First-principles data

| compound | space group | case | theory | remark | result |
|---|---|---|---|---|---|
| antifluorite dipotassium hexachloroplatinate | - | K vacancy defect, reservoirs: phases into which the host would decompose | r2SCAN+rVV10 with HSE06 band edges | further charges may be stable | midgap formation energy 1.91 eV |
| ZnInPS | R3m | O on P's site | r2SCAN with HSE06 band edges | further charges may be stable | (+1/−1) CTL above the VBM 1.41 eV; (+1/−1) CTL below the CBM 0.28 eV |